Simulation summary

r2SCAN run on In2Ga4AlP7 (Imm2) finished: mean electron mass = 0.34 m_e
LDA run on NaAg2NbS4 (I-42m) finished: mean electron mass = 0.45 m_e